First-principles data

When PdAuPb4 in I422 (-1.2% biaxial strain in the (001) plane) is calculated with DFT-r2SCAN, the density of electronic states g(E) within roughly 0.2 eV on either side of the Fermi level is 0.415 states/eV per atom and the direction-averaged in-plane stress σip (positive for tension) is -0.878 GPa. We ran PBE+rVV10L on alpha-manganese monotelluride ((0001)-plane biaxial strain: -3%, cell clamped out of plane) (remark: doubtful) and found that its density of electronic states g(E) within roughly 0.2 eV on either side of the Fermi level is 0.259 states/eV per atom. We ran DFT-PBEsol on Cu7Ni intermetallic in Fm-3m ((001) in-plane biaxial strain of -0.8%) and found that its density of electronic states g(E) within roughly 0.2 eV on either side of the Fermi level is 0.322 states/eV per atom, its strain-induced change in total energy is 0.790 meV per atom and its direction-averaged in-plane stress σip (positive for tension) is -1.319 GPa. We ran DFT-PBE on manganese niobium selenide (MnNbSe4) in P-6m2 and found that its density of electronic states g(E) within roughly 0.2 eV on either side of the Fermi level is 0.693 states/eV per atom, its spin polarisation of the electronic states near the Fermi level is -24.70 % and its largest atomic spin magnetic moment is 3.197 Bohr magnetons. We ran AM05 on HfIn in Pm-3m and found that its density of electronic states g(E) within roughly 0.2 eV on either side of the Fermi level is 1.243 states/eV per atom and its average electron speed at the Fermi level is 3.799 10⁵ m/s. When TaWCN in R3m is calculated with DFT-PBE, the density of electronic states g(E) within roughly 0.2 eV on either side of the Fermi level is 0.324 states/eV per atom and the average electron speed at the Fermi level is 6.540 10⁵ m/s. When vanadium tantalum selenide (VTaSe4) in P-6m2 ((0001) in-plane biaxial strain of +1.6%) is calculated with PBE+rVV10L, the density of electronic states g(E) within roughly 0.2 eV on either side of the Fermi level is 0.658 states/eV per atom, the spin polarisation of the electronic states near the Fermi level is -25.81 % and the largest atomic spin magnetic moment is 0.896 Bohr magnetons. When Fe3Pt2Ni3 intermetallic in Pmmm ((010) in-plane biaxial strain of +1%) is calculated with DFT-PBEsol, the density of electronic states g(E) within roughly 0.2 eV on either side of the Fermi level is 0.713 states/eV per atom, the spin polarisation of the electronic states near the Fermi level is -44.63 %, the largest atomic spin magnetic moment is 2.868 Bohr magnetons, the strain-induced change in total energy is 2.167 meV per atom and the direction-averaged in-plane stress σip (positive for tension) is 2.823 GPa. When FeB-type titanium monosilicide is calculated with LAK, the density of electronic states g(E) within roughly 0.2 eV on either side of the Fermi level is 0.260 states/eV per atom. We ran BLYP on CrCo3 intermetallic in R-3m and found that its density of electronic states g(E) within roughly 0.2 eV on either side of the Fermi level is 1.422 states/eV per atom, its average electron speed at the Fermi level is 2.659 10⁵ m/s, its spin polarisation of the electronic states near the Fermi level is -30.06 % and its largest atomic spin magnetic moment is 1.681 Bohr magnetons. When Hf4CN3 in Pm-3m ((001) in-plane biaxial strain of +1%) is calculated with rev-vdW-DF2, the density of electronic states g(E) within roughly 0.2 eV on either side of the Fermi level is 0.270 states/eV per atom, the strain-induced change in total energy is 4.583 meV per atom and the direction-averaged in-plane stress σip (positive for tension) is 6.064 GPa. When ruthenium cobalt nickel silicide (RuCoNiSi6) in P3m1 ((0001) in-plane biaxial strain of -1.5%) is calculated with DFT-r2SCAN, the density of electronic states g(E) within roughly 0.2 eV on either side of the Fermi level is 0.362 states/eV per atom.